DFT results

| Compound | Space group | Theory | Remark | Electron effective mass m* [m_0] |
|---|---|---|---|---|
| BAl3P3As | No. 156 | WC | - | 0.20 |
| Cs3SO4F | No. 215 | HLE16 | - | 0.56 |
| Cd4ZnTe5 | No. 119 | N12 | - | 0.06 |
| TlSeS | No. 14 | PBEsol | - | 0.75 |
| Cd3STeSe | No. 8 | PBEsol+D3(BJ) | doubtful: the gap is so narrow that the bands may be inverted | 0.05 |
| ScNiAs | F-43m | r2SCAN | doubtful | 1.01 |
| Ge3S2BrCl | Cm | LDA | - | 0.27 |
| CsRb2TaTe4 | No. 121 | PBEsol | - | 0.75 |
| SrMg5Sb4 | P-3m1 | PBEsol | - | 0.33 |
| NaAlSe2 | No. 160 | PBEsol | - | 0.40 |
| zirconium germanate (ZrGeO4) | No. 119 | r2SCAN | - | 0.59 |
| La2GaCu3O6 | No. 12 | r2SCAN | doubtful | 0.83 |
| Cs2Pb2BrCl5 | No. 8 | r2SCAN | - | 0.81 |
| Cs3Bi3Te2SSe3 | No. 8 | optB88-vdW | - | 0.18 |
| K2HfF4Br2 | No. 12 | r²SCAN+SOC | doubtful | 1.82 |
| Na2ZnSnCl6 | No. 146 | PBEsol | - | 0.67 |